Simulation summary

Compound, Symmetry, Case, Functional, Remark, Result
CaZn2(PO4)2, P-1, -, r2SCAN meta-GGA, -, per-axis rms displacement of Ca atoms from equilibrium at 0 K 0.050 Å; per-axis rms displacement of Zn atoms from equilibrium at 0 K 0.045 Å; per-axis rms displacement of P atoms from equilibrium at 0 K 0.041 Å; per-axis rms displacement of O atoms from equilibrium at 0 K 0.060 Å
CdSnSbP, I212121, n-type conduction, r2SCAN + spin-orbit coupling, "The undoped crystal's own electrons and holes change the coefficient by 10 μV/K or more up to 10¹⁸ per cm³ at 600 K and up to 10¹⁹ at 900 K, and the second set's often at heavier doping and lower temperature too. Those values hang on the gap, and on giving electrons and holes the same relaxation time. r2SCAN usually makes a gap too narrow. HSE06 gives these bands a gap of 0.28 eV", maximum power factor per unit relaxation time (PF/τ) for Seebeck magnitudes ≥ 100 μV/K at 600 K 9.3 ×10¹⁰ W/(m K² s)
Bi2S6O21, P-1, n-type conduction, r2SCAN + spin-orbit coupling, "The electrons are so heavy that they may hop rather than move in bands, which the calculation assumes", Seebeck coefficient at 300 K and a carrier concentration of 1e+18 cm⁻³ -699 μV/K; Seebeck coefficient at 300 K and a carrier concentration of 1e+19 cm⁻³ -500 μV/K; Seebeck coefficient at 300 K and a carrier concentration of 1e+20 cm⁻³ -301 μV/K; Seebeck coefficient at 300 K and a carrier concentration of 1e+21 cm⁻³ -90 μV/K
AgTa(AsO4)2, P-3m1, -, r2SCAN meta-GGA, has imaginary modes, most imaginary phonon frequency -87 cm⁻¹; ω_max 1056 cm⁻¹